Computed values

orthorhombic Sn2IrEu (space group Cmcm, No. 63), (010) slab, film thickness 16.5 Å | HSE06 (remark: doubtful: it includes the strain energy of another functional's geometry) | surface energy per unit area: 0.7 J m-2
orthorhombic AlLa (space group Cmcm, No. 63), Cd_Al (4-fold site), x_Cd = 12.5% | r2SCAN-L | DOS within ~0.4 eV of EF: 0.695 states/eV per atom
monoclinic Cu8Au2Ge (space group C2/m, No. 12) | MACE-MPA-0 (machine-learned potential) (remark: without LO-TO splitting) | highest optical phonon frequency at Γ: 216 cm^-1
triclinic ordered CsTiTe0.5Se1.5 (space group P1, No. 1) | r2SCAN | cell volume per atom: 38 Å³/atom
triclinic Al2B2PSbAs2 (space group P1, No. 1) | PET-MAD-S 1.6 (machine-learned potential) | longitudinal acoustic velocity (polycrystalline average): 6.034 km/s | speed of sound (shear waves, polycrystal): 3.576 km/s | Debye temperature from elastic constants: 444.0 K
tetragonal SnIn2Te (space group I-42d, No. 122) | SCAN+rVV10 (remark: doubtful: the k-points may have missed a band edge, or a crossing of bands) | calculated energy gap between occupied and unoccupied states: 0.025 eV
rhombohedral Al4Ga3P2As5 (space group R3m, No. 160) | HSE06 | calculated widest gap in the density of states around EF: 1.718 eV | calculated energy gap between occupied and unoccupied states: 1.718 eV
RhCo (space group I41/amd), (110) surface, 9.0 Å film | HSE06 (remark: doubtful: it includes the strain energy of another functional's geometry) | surface energy per unit area: 2.0 J m-2
rhombohedral RhCr2N (space group R3m, No. 160), (11-20) slab, film thickness 8.0 Å | MACE-MPA-0 (machine-learned potential) | surface energy per unit area: 2.4 J m-2
trigonal Hf3Se2Te4 (space group P3m1, No. 156), neutral V_Se (site 1 of 2), 36-atom cell, μi = μi(pure element) | r2SCAN+D3(BJ) | formation energy: 4.6 eV
tetragonal Al5AgCo4 (space group P4/mmm, No. 123) | PET-OMat-S (machine-learned potential) (remark: without LO-TO splitting) | highest optical phonon frequency at Γ: 388 cm^-1
rhombohedral AuNi3Sb8 (space group R-3, No. 148) | BEEF-vdW | calculated bandgap: 0.0 eV